DFT results

Calculations on BaPt<sub>2</sub>Al<sub>5</sub> intermetallic (Immm) with r2SCAN yield a mean Bader basin volume V<sub>Bader</sub> of Ba of 25.8 Å³, a mean Bader basin volume V<sub>Bader</sub> of Pt of 39.0 Å³ and a mean Bader basin volume V<sub>Bader</sub> of Al of 11.2 Å³.
Calculations on La<sub>3</sub>Ge<sub>2</sub>Si<sub>2</sub> (C2/m) with r2SCAN yield a mean Bader basin volume V<sub>Bader</sub> of La of 23.9 Å³, a mean Bader basin volume V<sub>Bader</sub> of Ge of 30.0 Å³ and a mean Bader basin volume V<sub>Bader</sub> of Si of 21.8 Å³.
Calculations on Ni<sub>2</sub>Ir intermetallic (C2/m) with r2SCAN yield a mean Bader basin volume V<sub>Bader</sub> of Ni of 10.2 Å³ and a mean Bader basin volume V<sub>Bader</sub> of Ir of 15.5 Å³.
Calculations on rubidium lithium iron arsenide (Rb<sub>2</sub>LiFeAs<sub>2</sub>) (Ibam) with r²SCAN+rVV10 yield a mean Bader basin volume V<sub>Bader</sub> of Rb of 28.8 Å³, a mean Bader basin volume V<sub>Bader</sub> of Li of 3.9 Å³, a mean Bader basin volume V<sub>Bader</sub> of Fe of 14.2 Å³ and a mean Bader basin volume V<sub>Bader</sub> of As of 38.6 Å³.
With r2SCAN, we obtain for scandium nickel silicide (ScNi<sub>5</sub>Si<sub>2</sub>) (Immm) a mean Bader basin volume V<sub>Bader</sub> of Sc of 10.9 Å³, a mean Bader basin volume V<sub>Bader</sub> of Ni of 12.9 Å³ and a mean Bader basin volume V<sub>Bader</sub> of Si of 12.2 Å³.
With r2SCAN, we obtain for monoclinic K3Fe(CN)6 (P21/c) a mean Bader basin volume V<sub>Bader</sub> of K of 21.6 Å³, a mean Bader basin volume V<sub>Bader</sub> of Fe of 7.8 Å³, a mean Bader basin volume V<sub>Bader</sub> of C of 11.4 Å³ and a mean Bader basin volume V<sub>Bader</sub> of N of 24.5 Å³.
With r2SCAN, we obtain for Y6ZnSe3S2 (C2/m) a mean Bader basin volume V<sub>Bader</sub> of Y of 16.1 Å³, a mean Bader basin volume V<sub>Bader</sub> of Zn of 32.0 Å³, a mean Bader basin volume V<sub>Bader</sub> of Se of 31.7 Å³ and a mean Bader basin volume V<sub>Bader</sub> of S of 28.0 Å³.
Calculations on Cr<sub>6</sub>RuIr<sub>5</sub> intermetallic (Immm) with r2SCAN yield a mean Bader basin volume V<sub>Bader</sub> of Cr of 9.7 Å³, a mean Bader basin volume V<sub>Bader</sub> of Ru of 15.8 Å³ and a mean Bader basin volume V<sub>Bader</sub> of Ir of 17.9 Å³.
With r²SCAN+rVV10, we obtain for C<sub>12</sub>H<sub>10</sub>Cl<sub>3</sub>P (C2/c) a mean Bader basin volume V<sub>Bader</sub> of C of 11.5 Å³, a mean Bader basin volume V<sub>Bader</sub> of H of 6.4 Å³, a mean Bader basin volume V<sub>Bader</sub> of P of 6.8 Å³ and a mean Bader basin volume V<sub>Bader</sub> of Cl of 30.0 Å³.
With r²SCAN+rVV10, we obtain for indium selenide (InSe) (Pmmn) a mean Bader basin volume V<sub>Bader</sub> of In of 22.6 Å³ and a mean Bader basin volume V<sub>Bader</sub> of Se of 32.2 Å³.
With r2SCAN, we obtain for zirconium nickel germanide (Zr<sub>2</sub>Ni<sub>2</sub>Ge) (P4/mbm) a mean Bader basin volume V<sub>Bader</sub> of Zr of 13.8 Å³, a mean Bader basin volume V<sub>Bader</sub> of Ni of 15.8 Å³ and a mean Bader basin volume V<sub>Bader</sub> of Ge of 20.7 Å³.
Calculations on Mg<sub>5</sub>Au<sub>3</sub> intermetallic (I4/mcm) with r2SCAN yield a mean Bader basin volume V<sub>Bader</sub> of Mg of 7.3 Å³ and a mean Bader basin volume V<sub>Bader</sub> of Au of 39.3 Å³.
Calculations on Ba<sub>4</sub>Ga<sub>2</sub>Te<sub>2</sub>S<sub>5</sub> (P4/mbm) with r²SCAN+rVV10 yield a mean Bader basin volume V<sub>Bader</sub> of Ba of 26.3 Å³, a mean Bader basin volume V<sub>Bader</sub> of Ga of 14.4 Å³, a mean Bader basin volume V<sub>Bader</sub> of Te of 41.3 Å³ and a mean Bader basin volume V<sub>Bader</sub> of S of 30.0 Å³.
Calculations on CuSeF (Pmn2<sub>1</sub>) with r2SCAN yield a mean Bader basin volume V<sub>Bader</sub> of Cu of 10.8 Å³, a mean Bader basin volume V<sub>Bader</sub> of Se of 21.8 Å³ and a mean Bader basin volume V<sub>Bader</sub> of F of 12.7 Å³.
Calculations on K<sub>4</sub>I<sub>2</sub>O<sub>9</sub> (P6<sub>3</sub>/mmc) with r2SCAN yield a mean Bader basin volume V<sub>Bader</sub> of K of 20.5 Å³, a mean Bader basin volume V<sub>Bader</sub> of I of 9.1 Å³ and a mean Bader basin volume V<sub>Bader</sub> of O of 17.4 Å³.
Calculations on scandium hafnium carbide (ScHf<sub>5</sub>C<sub>6</sub>) (C2/m) with r2SCAN yield a mean Bader basin volume V<sub>Bader</sub> of Sc of 9.0 Å³, a mean Bader basin volume V<sub>Bader</sub> of Hf of 11.2 Å³ and a mean Bader basin volume V<sub>Bader</sub> of C of 14.2 Å³.
With r2SCAN, we obtain for CaAg<sub>4</sub>Al<sub>6</sub> intermetallic (P-6m2) a mean Bader basin volume V<sub>Bader</sub> of Ca of 14.9 Å³, a mean Bader basin volume V<sub>Bader</sub> of Ag of 28.2 Å³ and a mean Bader basin volume V<sub>Bader</sub> of Al of 12.3 Å³.
With r²SCAN+rVV10, we obtain for C<sub>6</sub>H<sub>4</sub>BrN<sub>3</sub>O<sub>4</sub> (P2<sub>1</sub>/c) a mean Bader basin volume V<sub>Bader</sub> of C of 9.3 Å³, a mean Bader basin volume V<sub>Bader</sub> of H of 4.0 Å³, a mean Bader basin volume V<sub>Bader</sub> of O of 15.6 Å³, a mean Bader basin volume V<sub>Bader</sub> of N of 10.2 Å³ and a mean Bader basin volume V<sub>Bader</sub> of Br of 32.9 Å³.
Calculations on strontium chromium nitride (Sr<sub>3</sub>CrN<sub>4</sub>) (Pmn2<sub>1</sub>) with r2SCAN yield a mean Bader basin volume V<sub>Bader</sub> of Sr of 19.5 Å³, a mean Bader basin volume V<sub>Bader</sub> of Cr of 8.2 Å³ and a mean Bader basin volume V<sub>Bader</sub> of N of 19.6 Å³.
Calculations on ordered LaPd<sub>2</sub>Ge<sub>0.5</sub>Si<sub>1.5</sub> (P-4m2) with r2SCAN yield a mean Bader basin volume V<sub>Bader</sub> of La of 20.9 Å³, a mean Bader basin volume V<sub>Bader</sub> of Pd of 20.1 Å³, a mean Bader basin volume V<sub>Bader</sub> of Ge of 16.7 Å³ and a mean Bader basin volume V<sub>Bader</sub> of Si of 16.0 Å³.
Calculations on Ag(AsF<sub>6</sub>)F (Imma) with r2SCAN yield a mean Bader basin volume V<sub>Bader</sub> of Ag of 15.3 Å³, a mean Bader basin volume V<sub>Bader</sub> of As of 5.1 Å³ and a mean Bader basin volume V<sub>Bader</sub> of F of 15.0 Å³.
Calculations on RhSeF (C2/m) with r²SCAN+rVV10 yield a mean Bader basin volume V<sub>Bader</sub> of Rh of 15.3 Å³, a mean Bader basin volume V<sub>Bader</sub> of Se of 22.2 Å³ and a mean Bader basin volume V<sub>Bader</sub> of F of 12.6 Å³.
Calculations on ordered Cr<sub>2</sub>Ge<sub>0.5</sub>Si<sub>0.5</sub>C (P-6m2) with r2SCAN yield a mean Bader basin volume V<sub>Bader</sub> of Cr of 9.1 Å³, a mean Bader basin volume V<sub>Bader</sub> of Ge of 17.8 Å³, a mean Bader basin volume V<sub>Bader</sub> of Si of 16.2 Å³ and a mean Bader basin volume V<sub>Bader</sub> of C of 10.0 Å³.
Calculations on cesium sodium palladium arsenide (CsNaPdAs<sub>2</sub>) (Cmcm) with r²SCAN+rVV10 yield a mean Bader basin volume V<sub>Bader</sub> of Cs of 35.2 Å³, a mean Bader basin volume V<sub>Bader</sub> of Na of 10.5 Å³, a mean Bader basin volume V<sub>Bader</sub> of Pd of 22.4 Å³ and a mean Bader basin volume V<sub>Bader</sub> of As of 32.6 Å³.
Calculations on Li<sub>4</sub>NiGeO<sub>6</sub> (C2) with r²SCAN+U yield a mean Bader basin volume V<sub>Bader</sub> of Li of 2.8 Å³, a mean Bader basin volume V<sub>Bader</sub> of Ni of 6.6 Å³, a mean Bader basin volume V<sub>Bader</sub> of Ge of 6.0 Å³ and a mean Bader basin volume V<sub>Bader</sub> of O of 12.3 Å³.
Calculations on Hf<sub>2</sub>AlSn<sub>3</sub> intermetallic (Amm2) with r2SCAN yield a mean Bader basin volume V<sub>Bader</sub> of Hf of 16.7 Å³, a mean Bader basin volume V<sub>Bader</sub> of Al of 16.1 Å³ and a mean Bader basin volume V<sub>Bader</sub> of Sn of 26.2 Å³.
Calculations on nickel aluminum silicide (Ni<sub>2</sub>Al<sub>2</sub>Si) (Pmmn) with r2SCAN yield a mean Bader basin volume V<sub>Bader</sub> of Ni of 18.5 Å³, a mean Bader basin volume V<sub>Bader</sub> of Al of 6.5 Å³ and a mean Bader basin volume V<sub>Bader</sub> of Si of 14.9 Å³.
With r2SCAN, we obtain for La2Ni7Al3 (P2/m) a mean Bader basin volume V<sub>Bader</sub> of La of 20.1 Å³, a mean Bader basin volume V<sub>Bader</sub> of Ni of 16.2 Å³ and a mean Bader basin volume V<sub>Bader</sub> of Al of 9.8 Å³.
Calculations on Y<sub>3</sub>Cu intermetallic (Cmcm) with r2SCAN yield a mean Bader basin volume V<sub>Bader</sub> of Y of 25.8 Å³ and a mean Bader basin volume V<sub>Bader</sub> of Cu of 33.4 Å³.
With r²SCAN+rVV10, we obtain for C<sub>13</sub>H<sub>10</sub>Br<sub>2</sub>N<sub>2</sub> (C2/c) a mean Bader basin volume V<sub>Bader</sub> of C of 8.8 Å³, a mean Bader basin volume V<sub>Bader</sub> of H of 6.3 Å³, a mean Bader basin volume V<sub>Bader</sub> of N of 22.0 Å³ and a mean Bader basin volume V<sub>Bader</sub> of Br of 37.1 Å³.
Calculations on scandium manganese ruthenium boride (Sc<sub>2</sub>MnRu<sub>5</sub>B<sub>2</sub>) (P4/mbm) with r2SCAN yield a mean Bader basin volume V<sub>Bader</sub> of Sc of 9.6 Å³, a mean Bader basin volume V<sub>Bader</sub> of Mn of 10.9 Å³, a mean Bader basin volume V<sub>Bader</sub> of Ru of 16.9 Å³ and a mean Bader basin volume V<sub>Bader</sub> of B of 7.8 Å³.
With r2SCAN, we obtain for yttrium bismuth phosphide (Y<sub>5</sub>BiP<sub>6</sub>) (C2/m) a mean Bader basin volume V<sub>Bader</sub> of Y of 15.2 Å³, a mean Bader basin volume V<sub>Bader</sub> of Bi of 22.8 Å³ and a mean Bader basin volume V<sub>Bader</sub> of P of 30.3 Å³.